Computed values

Within ωB97M-V//ωB97X-D3(BJ), the homogeneous gas reaction SiH₄ + H → SiH₃ + H₂ (abstraction by H) (remark: this method missed its lab check on activation energies) is found to have an activation enthalpy at 298 K relative to the separated reactants on the doublet surface of 14.1 kJ mol⁻¹.

the gas-phase reaction AlMe2(iBu) → AlHMe2 + Me2C=CH2 was studied in ωB97M(2)//PBE0-D3(BJ) (remark: the same calculation in ωB97M-V missed its lab check), where its enthalpy of activation at 298 K (one step) equals 108.8 kJ mol⁻¹.

Within r²SCAN-D4//PBE0-D3(BJ), the gas-phase reaction Ru(EtCp)2 + NH3 → Ru(EtCp)(NH2) + EtCpH (remark: not checked against measurements; the saddle lies below the separated products; the barrier from the reactants' complex may be much higher) is found to have an enthalpy of activation at 298 K (one step, relative to separated reactants) of 190.5 kJ mol⁻¹.

Within CCSD(T)//PBE0-D3(BJ), the gas-phase reaction Sc(OEt)3 → ScH(OEt)2 + MeCHO (remark: not checked against measurements; the saddle lies below the separated products) is found to have an enthalpy of activation at 298 K (one step) of 148.4 kJ mol⁻¹.

the gas-phase reaction MoO(OtBu)4 → MoO(OH)(OtBu)3 + Me2C=CH2 was studied in ωB97M(2)//PBE0-D3(BJ) (remark: not checked against measurements), where its enthalpy of activation at 298 K (one step) equals 186.9 kJ mol⁻¹.

Within PW6B95-D3(BJ)//ωB97X-D3(BJ), the gas-phase abstraction Ru(EtCp)(dmpd) + H → Ru(cyclo[C(CHCH3)CHCHCHCH])(dmpd) + H2 (dmpd: 2,4-dimethylpentadienyl) (remark: the same calculation in ωB97M-V missed its lab check on activation energies) is found to have an activation enthalpy at 298 K relative to the separated reactants on the doublet surface of 11.9 kJ mol⁻¹.

the gas-phase reaction Hf(N(CH3)2)3Cp + cyclo[CH2SiH2CH2SiH2] → Hf(CH2SiH2CH2SiH2N(CH3)2)(N(CH3)2)2Cp (second reactant: a molecular model of a carbosilane ring of two Si; surface modeled: a low-k organosilicate) was studied in ωB97M-V//ωB97X-D3(BJ) (remark: not checked against measurements; another of the model's groups binds in the highest saddle, which may lie too low), where its ΔH‡ (298 K, singlet path, vs. separated reactants) equals 41.7 kJ mol⁻¹.

the gas-phase reaction PMe3 + HF → PMe2F + CH4 was studied in CCSD(T)//PBE0-D3(BJ) (remark: not checked against measurements; the barrier from the reactants' complex may be much higher), where its enthalpy of activation at 298 K (one step, relative to separated reactants) equals 258.1 kJ mol⁻¹.

Within ωB97M(2)//PBE0-D3(BJ), the gas-phase reaction SiH3(nPr) → SiH2 + C3H8 (remark: the same calculation in ωB97M-V missed its lab check) is found to have an enthalpy of activation at 298 K (one step) of 297.0 kJ mol⁻¹.

Within r²SCAN-D4//PBE0-D3(BJ), the gas-phase reaction TeH(iBu) → TeH2 + Me2C=CH2 (remark: not checked against measurements) is found to have an enthalpy of activation at 298 K (one step) of 186.3 kJ mol⁻¹.

the gas-phase reaction Ru(cyclo[CHCHCHCHN])(EtCp) + Si(OH)(NH2)3 → Ru(OSi(NH2)3)(EtCp) + cyclo[CHCHCHCHNH] (second reactant: a molecular model of a silanol on nitride; surface modeled: silicon nitride) was studied in PBE0-D3(BJ)//ωB97X-D3(BJ) (remark: not checked against measurements; the saddle lies below the separated products; another of the model's groups binds in the highest saddle, which may lie too low; part of the path wasn't followed, so the barrier may be higher), where its ΔH‡ (298 K, singlet path, vs. separated reactants) equals 66.5 kJ mol⁻¹.

the oxidative addition Rh(CH₂CHCH₂)(CO)(g) + NH₃(g) → RhH(CH₂CHCH₂)(NH₂)(CO)(g) was studied in r²SCAN-D4//ωB97X-D3(BJ) (remark: the same calculation in ωB97M-V missed its lab check on activation energies), where its ΔH‡ (298 K, singlet path, vs. separated reactants) equals -2.8 kJ mol⁻¹.

Within PW6B95-D3(BJ)//ωB97X-D3(BJ), the gas-phase reaction Ru(C2H5)Cp(CO) + SiH3OH → RuH(OSiH3)(C2H5)Cp(CO) (second reactant: a molecular model of a lone silanol, in its smallest model; surface modeled: silica) (remark: not checked against measurements) is found to have a ΔH‡ (298 K, singlet path, vs. separated reactants) of 82.6 kJ mol⁻¹.

the gas-phase oxidative addition Ir(EtCp)(CO) + H2 → IrH2(EtCp)(CO) was studied in ωB97M-V//ωB97X-D3(BJ) (remark: this method missed its lab check on activation energies; strong spin-orbit coupling is left out), where its activation enthalpy ΔH‡ at 298 K for the triplet pathway from isolated reactants equals 48.4 kJ mol⁻¹.

Within r²SCAN+rVV10//PBE0-D3(BJ), the gas-phase reaction CH3CH(CH3)NHCCH → CH3CHCH2 + CHCNH2 (remark: the same calculation in ωB97M-V missed its lab check on main-group barriers) is found to have an activation enthalpy at 298 K (one step) of 248.0 kJ mol⁻¹.

the gas-phase reaction SeBr2 + H2O → SeBr(OH) + HBr was studied in ωB97M-V//PBE0-D3(BJ) (remark: not checked against measurements; the barrier from the reactants' complex may be much higher), where its enthalpy of activation at 298 K (one step, relative to separated reactants) equals 96.0 kJ mol⁻¹, its GTS − ΣG(separated reactants) at 298 K and 1 bar, one step equals 139 kJ mol⁻¹, its GTS − ΣG(separated reactants) at 500 K and 1 bar, one step equals 170 kJ mol⁻¹ and its GTS − ΣG(separated reactants) at 700 K and 1 bar, one step equals 200 kJ mol⁻¹.

Within ωB97M-V//ωB97X-D3(BJ), the reaction SiCl(CH₃)₃(g) + Si₂H₆(g) → CH₃Si(CH₃)₂SiH₃(g) + SiH₃Cl(g) (remark: not checked against measurements) is found to have a ΔH‡ (298 K, singlet path, vs. separated reactants) of 260.0 kJ mol⁻¹.

the gas-phase reaction SiHCl3 + NH3 → SiHCl2(NH2) + HCl was studied in PBE0-D3(BJ) (remark: not checked against measurements; the barrier from the reactants' complex may be much higher), where its enthalpy of activation at 298 K (one step, relative to separated reactants) equals 44.1 kJ mol⁻¹ and its single-step activation entropy from isolated reactants at T = 298 K, p = 1 bar equals -143 J/(mol K).

the gas-phase protolysis Rh(Me-amd)(CO)2 + HCOOH → Rh(HCOO)(CO)2 + HMe-amd (HMe-amd: N,N'-dimethylacetamidine, Me-amd: N,N'-dimethylacetamidinate) was studied in PBE0-D3(BJ)//ωB97X-D3(BJ) (remark: the same calculation in ωB97M-V missed its lab check on activation energies; the saddle lies below the separated products), where its ΔH‡ (298 K, singlet path, vs. separated reactants) equals -1.0 kJ mol⁻¹.

the gas-phase protolysis MoOCl4 + (CH3)2NNH2 → MoO(CH3N(CH3)NH)Cl3 + HCl was studied in r²SCAN-D4//ωB97X-D3(BJ) (remark: the same calculation in ωB97M-V missed its lab check on activation energies), where its ΔH‡ (298 K, singlet path, vs. separated reactants) equals -50.2 kJ mol⁻¹.

Within ωB97M-V//ωB97X-D3(BJ), the gas-phase reaction Si(CH3)2(N(CH3)2)2 + SiH3OH → Si(CH3)2(OSiH3)(N(CH3)2) + HN(CH3)2 (second reactant: a molecular model of a lone silanol, in its smallest model; surface modeled: silica) (remark: not checked against measurements; part of the path wasn't followed, so the barrier may be higher) is found to have a ΔH‡ (298 K, singlet path, vs. separated reactants) of 41.5 kJ mol⁻¹.

the gas-phase ligand-exchange reaction NbCl₅ + SiH₂Cl₂ → NbHCl₄ + SiHCl₃ was studied in r²SCAN-D4//ωB97X-D3(BJ) (remark: not checked against measurements), where its ΔH‡ (298 K, singlet path, vs. separated reactants) equals 61.2 kJ mol⁻¹.

Within PBE0-D3(BJ)//ωB97X-D3(BJ) (ωB97X-V for some structures), the gas-phase reaction MoOF4 + SiH(OSiH3)3 → MoH(O)F3 + SiF(OSiH3)3 (second reactant: a molecular model of a hydride; surface modeled: silica) (remark: not checked against measurements; part of the path wasn't followed, so the barrier may be higher) is found to have a ΔH‡ (298 K, singlet path, vs. separated reactants) of 59.1 kJ mol⁻¹.

the gas-phase reaction ZrCp2(OtBu)2 → ZrCp2(OH)(OtBu) + Me2C=CH2 was studied in PBE0-D3(BJ) (remark: not checked against measurements), where its enthalpy of activation at 298 K (one step) equals 245.4 kJ mol⁻¹ and its single-step entropy of activation, ΔS‡, at 298 K and 1 bar equals -5 J/(mol K).

the gas-phase reaction Rh(EtCp)(cod) + H2 → RhH(cod) + EtCpH (cod: 1,5-cyclooctadiene) was studied in ωB97M-V//PBE0-D3(BJ) (remark: not checked against measurements; the saddle lies below the separated products; oxidative addition wasn't searched), where its enthalpy of activation at 298 K (one step, relative to separated reactants) equals 167.1 kJ mol⁻¹, its GTS − ΣG(separated reactants) at 298 K and 1 bar, one step equals 200 kJ mol⁻¹, its GTS − ΣG(separated reactants) at 500 K and 1 bar, one step equals 224 kJ mol⁻¹ and its GTS − ΣG(separated reactants) at 700 K and 1 bar, one step equals 249 kJ mol⁻¹.

the gas-phase reaction Mg(EtCp)2 + HF → Mg(EtCp)F + EtCpH was studied in ωB97M(2)//PBE0-D3(BJ) (remark: not checked against measurements; the reactants first form a complex; the barrier from the reactants' complex may be much higher), where its enthalpy of activation at 298 K (one step, relative to separated reactants) equals -25.4 kJ mol⁻¹.

the gas-phase reaction Si(nPr)Cl3 → SiHCl3 + propene was studied in CCSD(T)//PBE0-D3(BJ) (remark: not checked against measurements), where its enthalpy of activation at 298 K (one step) equals 326.3 kJ mol⁻¹.

the gas-phase reaction Ba(OEt)2 → Ba(OH)(OEt) + C2H4 was studied in ωB97M-V//PBE0-D3(BJ) (remark: not checked against measurements), where its enthalpy of activation at 298 K (one step) equals 247.5 kJ mol⁻¹, its Gibbs free energy of activation at 298 K and 1 bar (one step) equals 245 kJ mol⁻¹, its Gibbs free energy of activation at 500 K and 1 bar (one step) equals 244 kJ mol⁻¹ and its Gibbs free energy of activation at 700 K and 1 bar (one step) equals 243 kJ mol⁻¹.

the gas-phase reaction BH2N(CH3)2 → BN(CH3)2 + H2 was studied in RPBE//PBE0-D3(BJ) (remark: the same calculation in ωB97M-V missed its lab check on main-group barriers), where its activation enthalpy at 298 K (one step) equals 352.5 kJ mol⁻¹.

the gas-phase reaction ZnCl(NHiPr) → ZnCl(NH2) + propene was studied in PBE0-D3(BJ) (remark: not checked against measurements), where its enthalpy of activation at 298 K (one step) equals 259.2 kJ mol⁻¹ and its single-step entropy of activation, ΔS‡, at 298 K and 1 bar equals -2 J/(mol K).

the gas-phase reaction Al(N(CH3)2)(C2H5)2 → AlH(C2H5)2 + CH3NCH2 was studied in ωB97M-V//PBE0-D3(BJ) (remark: this method missed its lab check on main-group barriers; the saddle lies below the separated products), where its activation enthalpy at 298 K (one step) equals 159.1 kJ mol⁻¹.

Within PBE0-D3(BJ), the gas-phase reaction cyclo[CH2CH2CH2CH2CH2CH2CHCH] → cyclo[CH2CH2CH2CH2CHCHCHCH] + H2 (remark: the same calculation in ωB97M-V missed its lab check on main-group barriers) is found to have an activation enthalpy at 298 K (one step) of 255.0 kJ mol⁻¹ and a single-step activation entropy at 298 K and 1 bar of -11 J/(mol K).